DFT results

crystal & space group & functional & result \\
\hline
NaP$_{3}$H$_{2}$ & Cc & DFT-HSE06 & computed minimum direct band gap 3.01 eV \\
Li$_{2}$MgSiS$_{4}$ & Pnma & DFT-HSE06 & computed minimum direct band gap 4.68 eV; density ρ 2.03 g/cm3; decomposition energy (negative if stable) 26 meV per atom \\